{"formula": "elementary step SiCl₂F₂* → SiCl₂F* + F* on the Ru/Si-terminated (110) surface of RuSi in the CsCl structure type", "xc": "optB88-vdW//rev-vdW-DF2", "remark": "the same calculation in rev-vdW-DF2 missed its lab check; DFT didn't follow the whole path", "transition-state energy relative to the adsorbed reactant [eV]": 0.86, "apparent activation barrier, referenced to the gas-phase reactant [eV]": 0.43}
{"formula": "*HCO → *CH + *O on Ir(111) predosed with oxygen to 7.8 atoms nm⁻²", "case": "1.03 nm² cell", "xc": "optB88-vdW//rev-vdW-DF2", "remark": "the same calculation in rev-vdW-DF2 missed its lab check on clean surfaces' barriers", "transition-state energy relative to the adsorbed reactant [eV]": 1.89, "reverse activation barrier from the separately adsorbed products [eV]": 0.93, "ΔΔE_TS (covered − clean, each vs. gas phase) [eV]": 1.31}
{"formula": "N on O's site in amorphous InGaZnO4", "case": "at an O site originally bonded to Ga at 1.89 Å, Ga at 1.89 Å, In at 2.20 Å", "xc": "HSE", "remark": "a learned potential made the glass; not checked against measurements, and a related check on crystals missed; a single hole may be bound too weakly; one site in one model", "Ec − ε(+1/0) [eV]": 0.70, "Ec − ε(0/-1) [eV]": 0.60, "ε(+1/0) − Ev [eV]": 1.70, "ε(0/-1) − Ev [eV]": 1.80}
{"formula": "electron-attachment-induced fragmentation of vapor-phase MnOCl into MnO⁻ and neutral Cl", "xc": "B2GP-PLYP-D3(BJ)//ωB97X-D3(BJ)", "remark": "not checked against measurements; spin-contaminated", "reaction threshold energy from thermochemistry at 0 K [eV]": 2.40}
{"formula": "atomic Cl adsorbed on Al-terminated θ-CuAl2(001)", "xc": "detailed balance with unit sticking on r²SCAN+rVV10//rev-vdW-DF2", "remark": "the same calculation in rev-vdW-DF2 missed its lab check on binding energies", "log10(k_des/s⁻¹) at 200 °C": -27.4, "log10(k_des/s⁻¹) at 300 °C": -20.2, "log10(k_des/s⁻¹) at 400 °C": -15.2}
{"formula": "CH₃CHC adsorbed on Al-terminated γ-TiAl(110)", "xc": "optB88-vdW//rev-vdW-DF2", "remark": "the same calculation in rev-vdW-DF2 missed its lab check", "formation energy ΔEf with respect to gaseous CH₄ and H₂ [eV]": 2.50}
{"formula": "cyclo[C(CHCH₂)CHCH(O)CHCHCH]* + * → cyclo[C(CCH₂)CHCH(O)CHCHCH]* + H* over Mo(111)", "xc": "harmonic transition-state theory on RPBE//rev-vdW-DF2", "log10 of the forward rate coefficient in s⁻¹ at 200 °C": 5.6, "log10 of the forward rate coefficient in s⁻¹ at 300 °C": 6.9, "log10 of the forward rate coefficient in s⁻¹ at 400 °C": 7.9, "log10 of the reverse rate coefficient in s⁻¹ per surface site at 300 °C, for unit coverages of the reacting species": 6.8}
{"formula": "wurtzite BeO", "sg": "P63mc", "case": "interstitial Li, charge +1, no free-carrier scattering, 1e20 defects/cm³, averaged over directions", "xc": "r²SCAN + T-matrix and Boltzmann transport", "remark": "this method missed its lab check on dopants that give free carriers; the defect's scattering is probably a little low", "κL reduction at 300 K [%]": 34, "excess thermal resistivity at 300 K [m K/kW]": 1.5}
{"formula": "reaction Ru(acac)(CO)* → Ru(acac)* + CO* on Al-terminated RuAl(100)", "case": "acac: acetylacetonate", "xc": "rev-vdW-DF2", "remark": "this method missed its lab check; the saddle has no imaginary mode on a rigid slab; the barrier may be too low, as DFT didn't follow the whole path", "transition-state energy relative to the adsorbed reactant [eV]": 2.30}
{"formula": "a rearranged form of amorphous SiO2 with OH, after replacing 4.1 OH per nm² by Cl", "case": "1.45 nm² cell", "xc": "HSE06//r²SCAN+rVV10", "remark": "a rebuilt layer, which a real surface needn't reach; one patch of a glass that a learned potential made", "E_HOMO of the slab's top half (vs. vacuum level) [eV]": -9.25, "E_CBM − E_vac for the slab's top half [eV]": -1.60}
{"formula": "the reaction SiH4* → SiH3* + H* on Ni/Si-terminated NiSi(111) precovered with 1.9 acac per nm²", "case": "1.54 nm² cell, acac: acetylacetonate", "xc": "rev-vdW-DF2", "remark": "not checked against measurements", "reaction energy at infinite separation of the adsorbed species [eV]": -1.02}
{"formula": "Cu monomer on Ru(0001) with a quarter of the first-layer atoms replaced by Mo", "xc": "RPBE", "remark": "the same calculation in r2SCAN+rVV10 missed its lab check on metal adatoms; the added element's arrangement is assumed", "Eb of the adatom relative to the free atom (negative = bound) [eV]": -2.894}